First-principles data

- half-Heusler TiCoSb (F-43m): rVV10 Ti spin magnetic moment m_s 0.00 μB, Co spin magnetic moment m_s 0.00 μB
- CsCl-type TiNi: B3LYP Ti spin magnetic moment m_s 0.77 μB, Ni spin magnetic moment m_s 1.07 μB
- rhombohedral TiF3: revTPSS Ti spin magnetic moment m_s 0.72 μB
- Heusler Pd2TiIn: optB88-vdW Ti spin magnetic moment m_s 0.00 μB
- C14 TiCr2 (P63/mmc): optB86b-vdW Ti spin magnetic moment m_s 0.00 μB, Cr spin magnetic moment m_s 0.00 μB
- B19 TiPt (Pmma, orthorhombic): BLYP Ti spin magnetic moment m_s 0.00 μB
- Na2Ti2Sb2O (I4/mmm): rev-vdW-DF2 Ti spin magnetic moment m_s 0.00 μB
- A15 Ti3Au: vdW-DF2 Ti spin magnetic moment m_s 0.00 μB
- TiRh (P4/mmm, tetragonal): vdW-DF2 Ti spin magnetic moment m_s 0.00 μB
- Na2Ti2As2O (I4/mmm, tetragonal): DFT (PBEsol) Ti spin magnetic moment m_s 0.22 μB
- LiTi2O4 spinel: r2SCAN+D3 Ti spin magnetic moment m_s 0.20 μB
- Ti4O7 (P-1, triclinic): r2SCAN0 Ti spin magnetic moment m_s 0.69 μB